Simulation summary

r2SCAN molecular dynamics predicts that a recoiling As atom in InGaAs2 (CuAu-ordered zinc blende structure, bonded to 2 Ga and 2 In, 144-atom cell at 0 K, kicked along [0.53 -1 -0.79], 57° from pointing at a bonded neighbour, on a line that passes 1.5 Å from the In atom 4.7 Å ahead, one trajectory after a recoil of 11.9 eV) has a kinetic energy of the primary knock-on atom at 62.29 fs of 3.88 eV, a kinetic energy of the primary knock-on atom at 92.08 fs of 1.82 eV, a kinetic energy of the primary knock-on atom at 135.87 fs of 0.68 eV, a kinetic energy of the primary knock-on atom at 203.37 fs of 0.62 eV, a kinetic energy of the primary knock-on atom at 300.87 fs of 0.02 eV and a kinetic energy of the primary knock-on atom at 450.87 fs of 0.23 eV.